PBEsol+SOC run on NiAs-type SnIr, (110) facet, 10.4 Å thick finished: work function = 4.47 eV
r²SCAN run on intermetallic Ta₂Rh₂In, (001) film, about 8 Å thick, orientation given in the ordered crystal's axes, with niobium in place of the outermost tantalum finished: work function = 4.37 eV
HSE run on zirconium niobium aluminum carbide ZrNb₃Al₂C₂ in P3m1, (112̄0) facet, 7.8 Å thick finished: work function = 3.24 eV
r²SCAN run on HfZr2C3 in I4/mmm, (110) surface, 9.3 Å film finished: work function = 3.94 eV
HSE run on intermetallic Sc₅Co₄Ga in P4/mmm, (110) facet, 8.8 Å thick finished: work function = 3.96 eV
GGA-PBEsol run on sodium iron hydride NaFeH₃ in P6₃/mmc, (112̄0) facet, 10.0 Å thick finished: work function = 3.32 eV
HISS run on intermetallic Fe₄Pt in I4/m, (110) facet, 9.2 Å thick finished: work function = 3.60 eV
vdW-DF3-opt2 run on intermetallic YSc₂Pd₃ in P4/mmm, (101) facet, 9.4 Å thick finished: work function = 3.67 eV